Simulation summary

At the PBEsol level, the (110) surface of Pt3Cu [P4/mmm] (7.7 Å film) shows an electronic density of states near the Fermi level (within about 0.2 eV) of 1.282 states/eV per atom. At the r2SCAN+rVV10 level, As substituting for S (site 1 of 4) in In3GaSe2S2 [Pm] (1 in 8) shows a substitution energy of 1.86 eV. At the vdW-DF3-opt1 level, Hf6FeSn2 [P-62m, no. 189] shows an electronic density of states near the Fermi level (within about 0.4 eV) of 0.902 states/eV per atom. At the r2SCAN level, a Mg substitutional on Sc (Mg(Sc)) in NiAs-type scandium monotelluride (25% Mg) shows an electronic density of states near the Fermi level (within about 0.4 eV) of 0.636 states/eV per atom. According to PBEsol, a Cu substitutional on Al (Cu(Al)) (site 2 of 2) in strontium dialuminate [C2/c, no. 15] (1 in 16) has a M_tot per cell of 2 μB and a max. atomic spin moment ms of 0.878 μB. According to r2SCAN, a nanosheet of zirconium diiodide has an E_vac − E_CBM of 3.68 eV. According to PBEsol+D3(BJ), RbKBa4Bi2O10 [C2/m] (remark: doubtful) has a mh* (harmonic average over directions) of 1.833 m0. At the M05-2X level, Sn substituting for Al in SrGaAlS4 [P4/nbm] (1 in 4) (remark: doubtful) shows a calculated width of the largest electronic gap close to EF of 3.002 eV. At the PBEsol level, SrLiAgAlSe4 [C2] shows an electronic density of states near the Fermi level (within about 0.4 eV) of 0.332 states/eV per atom and an alloy formation enthalpy from the I222 parent compounds SrAg2AlSe4 and SrLi2AlSe4 of -18.21 meV per atom. At the GW (G₀W₀@r2SCAN) level, LaTlSeTe [R3m, no. 160] shows a calculated band gap Eg of 1.95 eV. According to PBEsol+DMFT, a neutral Co vacancy in Sc2Ru3Co [R-3m] (24-atom cell) has a largest long-lived d-shell local moment in the paramagnetic state of 0.342 μB and a maximum equal-time d-shell moment of 1.534 μB. At the HSEsol+SOC level, a (0 1 0)-oriented VMo4 surface [C2/m, no. 12] (4.4 Å film) shows an electronic density of states near the Fermi level (within about 0.2 eV) of 0.815 states/eV per atom.